Simulation summary

BiScO4 in Cmmm was studied in r²SCAN, where its ρ equals 6.83 g cm⁻³, its E_hull (compound itself excluded from the hull) equals 22 meV atom⁻¹ and its crystal binding energy relative to isolated atoms equals 5.08 eV atom⁻¹.
Y4MgRh6Ge6 in Im-3m was studied in r²SCAN, where its ρ equals 7.76 g cm⁻³, its E_hull (compound itself excluded from the hull) equals -9 meV atom⁻¹, its crystal binding energy relative to isolated atoms equals 5.32 eV atom⁻¹ and its N(EF) equals 0.34 per eV per atom.
Within r²SCAN, Zn2(HPO3)2·5H2O in P-1 is found to have a formation energy per atom of -1.4 eV atom⁻¹.
Within r²SCAN, NaAsF6 in R3 is found to have a ρ of 2.89 g cm⁻³ and an E_hull (compound itself excluded from the hull) of 42 meV atom⁻¹.
Within GGA-PBEsol, PbNbSe2 in P-6m2 is found to have an ωln of 11.1 meV, a London penetration depth λL in the clean limit of 60 nm, a clean-limit coherence length of 272 nm, a Fermi-surface variation of the superconducting energy gap Δ of 69 % and a twice the first moment of the Eliashberg function α²F(ω) of 161 meV².
Ca2AgAl7 in P4mm was studied in anisotropic Eliashberg theory in r²SCAN, where its Tc (anisotropic Eliashberg, r2SCAN) equals 0.0 K.
Within r²SCAN+rVV10, AlI2Br in Cmc2_1 is found to have a total magnetic moment per atom of 0.0 μ_B/atom.
SbOF3 in Cmc2_1 was studied in the Bethe-Salpeter equation (on r²SCAN's bands), where its BSE binding energy of the lowest singlet exciton equals 1.220 eV, its energy of the first bright exciton relative to the lowest singlet exciton equals 243 meV, its total oscillator strength density of the lowest-lying bright exciton equals 0.18 per nm³, its first bright exciton's oscillator strength in its most strongly absorbed polarisation equals 0.5 per nm³ and its exciton singlet–triplet splitting equals 265.3 meV.